Relaxed structures from a DFT study of SiH3CH3 adsorbed on Si-terminated PtSi(011) (axes b < a < c) precovered with 5.1 F per nm²

They can include metastable forms and reference structures, such as a clean host or a free molecule. Learned potentials proposed many of the starting structures, and made any amorphous part.

A slab (CF8H6Pt48Si49), relaxed in rev-vdW-DF2 with the first 48 atoms held:
112
Lattice="13.2958 0 0 -5.9615 11.8844 0 0 0 25" pbc="T T F"
Si 6.135 1.099 6
Si 12.101 1.52 6
Si 1.321 4.07 6
Si 7.286 4.491 6
Si -3.494 7.041 6
Si 2.472 7.462 6
Si 4.988 10.012 6
Si -2.342 10.433 6
Pt 3.877 0.831 6.859
Pt 8.06 2.352 6.859
Pt -0.938 3.802 6.859
Pt 3.245 5.323 6.859
Pt 7.544 6.773 6.859
Pt -1.569 8.294 6.859
Pt 2.729 9.744 6.859
Pt 6.912 11.265 6.859
Pt 10.164 0.376 7.21
Pt 1.167 1.826 7.21
Pt 5.35 3.347 7.21
Pt 9.648 4.797 7.21
Pt 0.535 6.318 7.21
Pt 4.834 7.768 7.21
Pt -4.279 9.289 7.21
Pt 0.019 10.739 7.21
Si 7.906 0.108 8.069
Si 10.422 2.658 8.069
Si 3.091 3.079 8.069
Si 5.607 5.629 8.069
Si -1.723 6.051 8.069
Si 0.793 8.601 8.069
Si 6.758 9.022 8.069
Si -4.021 11.572 8.069
Si 4.608 0.151 9.099
Si 7.124 2.701 9.099
Si -0.206 3.122 9.099
Si 2.31 5.672 9.099
Si 8.275 6.093 9.099
Si -2.505 8.643 9.099
Si 3.461 9.065 9.099
Si 5.977 11.615 9.099
Pt 0.567 0.984 9.958
Pt 4.866 2.433 9.958
Pt 9.049 3.955 9.958
Pt 0.051 5.405 9.958
Pt 4.234 6.926 9.958
Pt 8.533 8.376 9.958
Pt -0.58 9.897 9.958
Pt 3.719 11.347 9.958
Pt 6.935 0.467 10.258
Pt 11.157 1.958 10.28
Pt 2.127 3.435 10.267
Pt 6.368 4.926 10.26
Pt -2.688 6.413 10.269
Pt 1.549 7.894 10.264
Pt 5.797 9.38 10.274
Pt -3.264 10.867 10.271
Si 2.86 1.291 11.08
Si 8.903 1.654 11.144
Si -1.959 4.266 11.069
Si 4.124 4.616 11.067
Si 6.525 7.235 11.077
Si -0.692 7.587 11.075
Si 1.715 10.206 11.058
Si 7.793 10.557 11.081
Si -0.437 1.195 12.28
Si 5.558 1.611 12.292
Si 8.05 4.188 12.306
Si 0.726 4.596 12.277
Si 3.234 7.138 12.282
Si 9.201 7.569 12.289
Si -1.592 10.12 12.289
Si 4.408 10.526 12.269
Pt 5.699 3.933 13.032
Pt 0.425 11.293 13.031
Pt 10.52 0.951 13.079
Pt 1.55 2.384 13.066
Pt -1.209 3.381 13.149
Pt 10.052 5.366 13.059
Pt 0.885 6.899 13.065
Pt 5.22 8.324 13.077
Pt 2.444 9.311 13.143
Pt -3.931 9.871 13.081
Pt 3.589 0.412 13.17
Pt 3.022 4.862 13.161
Pt 7.25 6.361 13.171
Pt -1.784 7.84 13.173
Pt 6.701 10.802 13.18
Pt 7.875 1.918 13.33
Si 1.323 0.149 14.109
Si 3.8 2.712 14.07
Si 9.873 3.148 14.117
Si -1 5.686 14.097
Si 4.982 6.085 14.093
Si 7.47 8.653 14.113
Si 0.176 9.059 14.089
Si 2.698 11.566 14.065
H 7.296 2.063 15.212
F 1.072 0.29 15.689
F 4.035 2.575 15.659
F 9.71 3.352 15.707
F -0.776 5.509 15.677
F 4.721 6.207 15.676
F 7.704 8.478 15.692
F -0.06 9.218 15.669
F 2.88 11.383 15.653
Si 7.087 2.069 16.771
H 5.728 4.152 16.895
H 5.984 1.086 16.968
H 7.481 4.505 16.964
H 8.359 1.559 17.342
C 6.692 3.813 17.293
H 6.643 3.856 18.392

A slab (CF8H6Pt48Si49), relaxed in rev-vdW-DF2 with the first 48 atoms held:
112
Lattice="13.2958 0 0 -5.9615 11.8844 0 0 0 25" pbc="T T F"
Si 6.135 1.099 6
Si 12.101 1.52 6
Si 1.321 4.07 6
Si 7.286 4.491 6
Si -3.494 7.041 6
Si 2.472 7.462 6
Si 4.988 10.012 6
Si -2.342 10.433 6
Pt 3.877 0.831 6.859
Pt 8.06 2.352 6.859
Pt -0.938 3.802 6.859
Pt 3.245 5.323 6.859
Pt 7.544 6.773 6.859
Pt -1.569 8.294 6.859
Pt 2.729 9.744 6.859
Pt 6.912 11.265 6.859
Pt 10.164 0.376 7.21
Pt 1.167 1.826 7.21
Pt 5.35 3.347 7.21
Pt 9.648 4.797 7.21
Pt 0.535 6.318 7.21
Pt 4.834 7.768 7.21
Pt -4.279 9.289 7.21
Pt 0.019 10.739 7.21
Si 7.906 0.108 8.069
Si 10.422 2.658 8.069
Si 3.091 3.079 8.069
Si 5.607 5.629 8.069
Si -1.723 6.051 8.069
Si 0.793 8.601 8.069
Si 6.758 9.022 8.069
Si -4.021 11.572 8.069
Si 4.608 0.151 9.099
Si 7.124 2.701 9.099
Si -0.206 3.122 9.099
Si 2.31 5.672 9.099
Si 8.275 6.093 9.099
Si -2.505 8.643 9.099
Si 3.461 9.065 9.099
Si 5.977 11.615 9.099
Pt 0.567 0.984 9.958
Pt 4.866 2.433 9.958
Pt 9.049 3.955 9.958
Pt 0.051 5.405 9.958
Pt 4.234 6.926 9.958
Pt 8.533 8.376 9.958
Pt -0.58 9.897 9.958
Pt 3.719 11.347 9.958
Pt 6.944 0.466 10.275
Pt 11.179 1.954 10.272
Pt 2.12 3.438 10.259
Pt 6.343 4.929 10.28
Pt -2.687 6.406 10.266
Pt 1.554 7.897 10.26
Pt 5.793 9.384 10.268
Pt -3.265 10.866 10.264
Si 2.863 1.292 11.06
Si 8.941 1.644 11.082
Si -1.954 4.262 11.081
Si 4.089 4.625 11.142
Si 6.522 7.238 11.069
Si -0.69 7.587 11.066
Si 1.71 10.206 11.078
Si 7.79 10.559 11.073
Si -0.446 1.206 12.289
Si 5.558 1.612 12.269
Si 8.043 4.165 12.279
Si 0.742 4.581 12.293
Si 3.234 7.157 12.307
Si 9.205 7.567 12.276
Si -1.578 10.111 12.284
Si 4.386 10.541 12.289
Pt 1.57 2.376 13.033
Pt 0.883 6.903 13.031
Pt 3.594 0.399 13.147
Pt 10.513 0.958 13.082
Pt 5.705 3.923 13.078
Pt 10.03 5.356 13.061
Pt 7.27 6.352 13.149
Pt 5.236 8.336 13.056
Pt -3.929 9.869 13.063
Pt 0.406 11.293 13.082
Pt 7.849 1.888 13.181
Pt -1.225 3.384 13.173
Pt -1.794 7.836 13.159
Pt 2.435 9.332 13.17
Pt 6.697 10.808 13.17
Pt 3.057 4.884 13.325
Si 1.323 0.141 14.085
Si 3.849 2.653 14.064
Si 9.805 3.121 14.11
Si -1.022 5.69 14.068
Si 5.053 6.119 14.117
Si 7.48 8.656 14.096
Si 0.171 9.05 14.102
Si 2.656 11.624 14.115
H 2.499 4.974 15.231
F 1.088 0.291 15.668
F 4.027 2.495 15.658
F 9.558 3.264 15.69
F -0.808 5.567 15.66
F 4.887 6.327 15.703
F 7.705 8.481 15.675
F -0.081 9.162 15.684
F 2.893 11.451 15.693
H 0.246 3.388 16.396
Si 2.177 4.928 16.769
H 1.667 2.52 17.041
H 1.543 6.252 17.019
C 1.088 3.451 17.099
H 3.496 4.827 17.444
H 0.669 3.533 18.114

A slab (CF8H6Pt48Si49), relaxed in rev-vdW-DF2 with the first 48 atoms held:
112
Lattice="13.2958 0 0 -5.9615 11.8844 0 0 0 25" pbc="T T F"
Si 6.135 1.099 6
Si 12.101 1.52 6
Si 1.321 4.07 6
Si 7.286 4.491 6
Si -3.494 7.041 6
Si 2.472 7.462 6
Si 4.988 10.012 6
Si -2.342 10.433 6
Pt 3.877 0.831 6.859
Pt 8.06 2.352 6.859
Pt -0.938 3.802 6.859
Pt 3.245 5.323 6.859
Pt 7.544 6.773 6.859
Pt -1.569 8.294 6.859
Pt 2.729 9.744 6.859
Pt 6.912 11.265 6.859
Pt 10.164 0.376 7.21
Pt 1.167 1.826 7.21
Pt 5.35 3.347 7.21
Pt 9.648 4.797 7.21
Pt 0.535 6.318 7.21
Pt 4.834 7.768 7.21
Pt -4.279 9.289 7.21
Pt 0.019 10.739 7.21
Si 7.906 0.108 8.069
Si 10.422 2.658 8.069
Si 3.091 3.079 8.069
Si 5.607 5.629 8.069
Si -1.723 6.051 8.069
Si 0.793 8.601 8.069
Si 6.758 9.022 8.069
Si -4.021 11.572 8.069
Si 4.608 0.151 9.099
Si 7.124 2.701 9.099
Si -0.206 3.122 9.099
Si 2.31 5.672 9.099
Si 8.275 6.093 9.099
Si -2.505 8.643 9.099
Si 3.461 9.065 9.099
Si 5.977 11.615 9.099
Pt 0.567 0.984 9.958
Pt 4.866 2.433 9.958
Pt 9.049 3.955 9.958
Pt 0.051 5.405 9.958
Pt 4.234 6.926 9.958
Pt 8.533 8.376 9.958
Pt -0.58 9.897 9.958
Pt 3.719 11.347 9.958
Pt 6.949 0.451 10.279
Pt 11.179 1.958 10.268
Pt 2.121 3.441 10.271
Pt 6.358 4.927 10.265
Pt -2.693 6.41 10.264
Pt 1.549 7.894 10.259
Pt 5.788 9.385 10.262
Pt -3.271 10.873 10.275
Si 2.848 1.3 11.081
Si 8.933 1.647 11.067
Si -1.963 4.269 11.075
Si 4.112 4.621 11.078
Si 6.517 7.241 11.068
Si -0.701 7.594 11.059
Si 1.728 10.185 11.141
Si 7.782 10.561 11.078
Si -0.453 1.219 12.289
Si 5.504 1.627 12.277
Si 8.026 4.194 12.276
Si 0.704 4.6 12.289
Si 3.189 7.175 12.296
Si 9.171 7.578 12.284
Si -1.625 10.144 12.269
Si 4.375 10.557 12.307
Pt 0.85 6.928 13.034
Pt 5.197 8.339 13.04
Pt 10.492 0.993 13.056
Pt 7.804 1.921 13.147
Pt 1.531 2.397 13.08
Pt 5.678 3.937 13.057
Pt 10.011 5.369 13.066
Pt -1.828 7.844 13.145
Pt -3.957 9.882 13.082
Pt 0.373 11.314 13.077
Pt 3.556 0.432 13.18
Pt -1.247 3.406 13.173
Pt 3.002 4.876 13.168
Pt 7.233 6.366 13.159
Pt 6.676 10.817 13.171
Pt 2.423 9.385 13.325
Si 1.292 0.157 14.114
Si 3.783 2.733 14.107
Si 9.772 3.14 14.096
Si -1.036 5.704 14.091
Si 4.969 6.087 14.071
Si 7.44 8.666 14.103
Si 0.074 9.082 14.062
Si 2.63 11.721 14.111
H 2.729 9.035 15.284
F 1.031 0.292 15.692
F 4.025 2.572 15.686
F 9.512 3.257 15.676
F -0.788 5.565 15.671
F 4.764 6.193 15.662
F 7.657 8.492 15.685
F -0.167 9.169 15.653
F 2.882 11.674 15.702
H 2.459 7.171 16.755
Si 2.967 8.572 16.762
H 4.447 8.632 16.909
H 0.995 9.693 17.782
C 2.073 9.658 17.984
H 2.47 10.68 17.979
H 2.219 9.233 18.989

A slab (CF8H6Pt48Si49), relaxed in rev-vdW-DF2 with the first 48 atoms held:
112
Lattice="13.2958 0 0 -5.9615 11.8844 0 0 0 25" pbc="T T F"
Si 6.135 1.099 6
Si 12.101 1.52 6
Si 1.321 4.07 6
Si 7.286 4.491 6
Si -3.494 7.041 6
Si 2.472 7.462 6
Si 4.988 10.012 6
Si -2.342 10.433 6
Pt 3.877 0.831 6.859
Pt 8.06 2.352 6.859
Pt -0.938 3.802 6.859
Pt 3.245 5.323 6.859
Pt 7.544 6.773 6.859
Pt -1.569 8.294 6.859
Pt 2.729 9.744 6.859
Pt 6.912 11.265 6.859
Pt 10.164 0.376 7.21
Pt 1.167 1.826 7.21
Pt 5.35 3.347 7.21
Pt 9.648 4.797 7.21
Pt 0.535 6.318 7.21
Pt 4.834 7.768 7.21
Pt -4.279 9.289 7.21
Pt 0.019 10.739 7.21
Si 7.906 0.108 8.069
Si 10.422 2.658 8.069
Si 3.091 3.079 8.069
Si 5.607 5.629 8.069
Si -1.723 6.051 8.069
Si 0.793 8.601 8.069
Si 6.758 9.022 8.069
Si -4.021 11.572 8.069
Si 4.608 0.151 9.099
Si 7.124 2.701 9.099
Si -0.206 3.122 9.099
Si 2.31 5.672 9.099
Si 8.275 6.093 9.099
Si -2.505 8.643 9.099
Si 3.461 9.065 9.099
Si 5.977 11.615 9.099
Pt 0.567 0.984 9.958
Pt 4.866 2.433 9.958
Pt 9.049 3.955 9.958
Pt 0.051 5.405 9.958
Pt 4.234 6.926 9.958
Pt 8.533 8.376 9.958
Pt -0.58 9.897 9.958
Pt 3.719 11.347 9.958
Pt 6.938 0.466 10.268
Pt 11.177 1.955 10.273
Pt 2.123 3.438 10.27
Pt 6.362 4.927 10.271
Pt -2.69 6.41 10.271
Pt 1.548 7.897 10.271
Pt 5.791 9.381 10.269
Pt -3.266 10.868 10.27
Si 2.851 1.295 11.077
Si 8.935 1.643 11.076
Si -1.963 4.266 11.08
Si 4.119 4.616 11.075
Si 6.514 7.239 11.083
Si -0.694 7.586 11.08
Si 1.706 10.207 11.079
Si 7.787 10.558 11.077
Si -0.457 1.204 12.29
Si 5.518 1.618 12.286
Si 8.028 4.178 12.288
Si 0.705 4.59 12.29
Si 3.211 7.146 12.292
Si 9.19 7.56 12.289
Si -1.603 10.115 12.289
Si 4.376 10.53 12.293
Pt 10.494 0.953 13.077
Pt 1.535 2.381 13.07
Pt 5.681 3.925 13.067
Pt 10.018 5.352 13.075
Pt 0.867 6.898 13.074
Pt 5.204 8.318 13.081
Pt -3.946 9.868 13.071
Pt 0.385 11.295 13.067
Pt 3.567 0.415 13.165
Pt 7.823 1.893 13.161
Pt -1.247 3.386 13.17
Pt 3.011 4.858 13.164
Pt 7.236 6.358 13.172
Pt -1.802 7.831 13.17
Pt 2.42 9.331 13.171
Pt 6.681 10.803 13.168
Si 1.302 0.143 14.102
Si 3.785 2.711 14.103
Si 9.781 3.112 14.105
Si -1.029 5.683 14.108
Si 4.969 6.072 14.107
Si 7.458 8.655 14.105
Si 0.153 9.056 14.108
Si 2.628 11.632 14.1
F 1.06 0.278 15.682
F 4.019 2.543 15.68
F 9.523 3.239 15.683
F -0.794 5.513 15.685
F 4.712 6.169 15.685
F 7.687 8.499 15.686
F -0.103 9.195 15.684
F 2.822 11.499 15.687
H 4.471 9.041 15.927
H 5.102 11.79 17.08
H 6.622 10.86 17.153
Si 4.648 9.358 17.384
C 5.613 10.954 17.579
H 5.373 8.213 18.008
H 3.287 9.46 17.989
H 5.723 11.212 18.642
